DFT results

ring-closed CH(CH$_{2}$CH$_{3}$)CH$_{2}$CH$_{2}$CH$_{2}$CH$_{2}$ adsorbed on the aluminum-terminated (10$\bar{1}$1) face of Ni$_{2}$Al$_{3}$ by rev-vdW-DF2 → vibrational zero-point energy change accompanying adsorption -0.03 eV, net Bader charge of the adsorbate -0.14 e, Δφ on adsorption at 1.21 nm² per adsorbate -0.34 eV, largest harmonic frequency of the adsorbed species 3009 cm^-1
CH$_{3}$CH$_{2}$CH$_{3}$(ads) on Rh(100) by rev-vdW-DF2 → vibrational zero-point energy change accompanying adsorption -0.04 eV, net Bader charge of the adsorbate 0.00 e, Δφ on adsorption at 1.16 nm² per adsorbate -0.44 eV, largest harmonic frequency of the adsorbed species 3005 cm^-1